DFT results

According to transition-state theory on r2SCAN+rVV10, the reaction Mo(cht)(CO)3 → Mo(cht)(CO)2* + CO (Mo(cht)(CO)3 = tricarbonyl(cycloheptatriene)molybdenum) at a full inhibitor layer of acetic acid (bound by AcOH + NH2* → C2H3O2* + NH3; 4.3 per nm²), less one molecule per cell, on amorphous Si3N4 with surface densities of 4.3 NH2 and 4.3 NH per nm² (A = 1.16 nm², P = 10 Pa) (remark: not checked against measurements; its edge-sharing tetrahedra may be unusually reactive; one patch of a glass that a learned potential made; the slab has a lower form; with estimated vibrations) has a log10(ν / s⁻¹) of the reaction out of the adsorbed state at 250 °C of 12.6 and a base-10 logarithm of the unimolecular rate constant from the adsorbed state in s⁻¹ at 250 °C of -3.4.
According to transition-state theory on r2SCAN+rVV10, the reaction O-H* + HfCpCl3 → O-Hf(C5H5)Cl2* + HCl (HfCpCl3 = trichloro(cyclopentadienyl)hafnium) at a full inhibitor layer of bis(dimethylamino)dimethylsilane (bound by SiMe2(NMe2)2 + H* → SiC4H12N* + C2H7N; 1.7 per nm²), less one molecule per cell, on amorphous HfO2 with 6.7 OH per nm² (1.19 nm² cell, gas at 10 Pa) (remark: not checked against measurements; from a constrained structure, not a true saddle; one patch of a glass that a learned potential made; with estimated vibrations) has a log10(ν / s⁻¹) of the reaction out of the adsorbed state at 250 °C of 13.1 and a base-10 logarithm of the unimolecular rate constant from the adsorbed state in s⁻¹ at 250 °C of 8.6.
At the transition-state theory on r2SCAN+rVV10 level, the reaction Mo(CO)6 → Mo(CO)5* + CO at a full inhibitor layer of 1,2,4-triazole (bound by triazole + OH* → C2H2N3* + H2O; 3.4 per nm²), less one molecule per cell, on non-crystalline SiO2 with 4.1 surface OH groups per square nanometer (A = 1.45 nm², P = 10 Pa) (remark: not checked against measurements; one patch of a glass that a learned potential made; the slab has a lower form; with estimated vibrations) shows a log10(ν / s⁻¹) of the reaction out of the adsorbed state at 250 °C of 12.1 and a base-10 logarithm of the unimolecular rate constant from the adsorbed state in s⁻¹ at 250 °C of -4.8.
According to transition-state theory on r2SCAN+rVV10, the reaction Mo(cht)(CO)3 → C10H7MoO3* + H* (by C-H scission; Mo(cht)(CO)3 = tricarbonyl(cycloheptatriene)molybdenum) at a full inhibitor layer of 3-hexyne (bound by hexyne → C6H9* + ½ H2; 3.4 per nm²) on bare W(110) (1.48 nm² cell, gas at 10 Pa) (remark: not checked against measurements; from a constrained structure, not a true saddle; the top may be a constrained point on the way into the layer; with estimated vibrations) has a log10(ν / s⁻¹) of the reaction out of the adsorbed state at 250 °C of 9.7 and a base-10 logarithm of the unimolecular rate constant from the adsorbed state in s⁻¹ at 250 °C of -21.5.